Formula & System & Method & Remark & Length of the shortest adsorbate-to-surface F-Hf bond [Å] & Length of the shortest adsorbate-to-surface W-O bond [Å] & Maximum change in W–F bond length upon adsorption [Å] \\
\hline
WF6 adsorbed on bare amorphous HfO2 & coverage 0.84 per nm², intact & r2SCAN+rVV10 & one small patch, and a learned potential made the glass; at best metastable, as a reacted form is lower in r2SCAN+rVV10; a bond of the surface opens & 2.18 & 1.76 & 0.266 \\